## acetic acid adsorbed on Si(111), with one Cl on each top Si atom, non-dissociative adsorption, θ = 0.87 nm⁻²
r²SCAN+rVV10 results
remark: not checked against measurements
adsorption energy, defined as E(adsorbate/surface) − E(surface) − E(free adsorbate): -0.25 eV

## SiMe3(OEt) adsorbed on amorphous SiO2 with 2.1 OSiMe3 and 2.1 OH per nm², non-dissociative adsorption, θ = 0.69 nm⁻²
rev-vdW-DF2//r²SCAN+rVV10 results
remark: not checked against measurements; one small patch, and a learned potential made the glass; the surface is metastable, as it has a lower form
adsorption energy, defined as E(adsorbate/surface) − E(surface) − E(free adsorbate): -0.97 eV

## SiBr4 adsorbed on hydroxylated α-Al2O3(0001), with 15.3 bridging OH per nm², coverage 0.73 per nm², intact
rev-vdW-DF2//r²SCAN+rVV10 results
remark: not checked against measurements
adsorption energy, defined as E(adsorbate/surface) − E(surface) − E(free adsorbate): -0.46 eV

## NMe3 adsorbed on Mo(110), with half a layer of O in threefold hollows (2×1), coverage 0.89 per nm², intact
vdW-DF2 results
remark: not checked against measurements
adsorption energy, defined as E(adsorbate/surface) − E(surface) − E(free adsorbate): -0.77 eV

## fluorinated m-HfO2(-111) (18.3 F/nm²) with adsorbed O2, non-dissociative adsorption, θ = 0.76 nm⁻²
ωB97M-V//r²SCAN+rVV10 results
remark: not checked against measurements; the surface is metastable, as it has a lower form
adsorption energy, defined as E(adsorbate/surface) − E(surface) − E(free adsorbate): -0.17 eV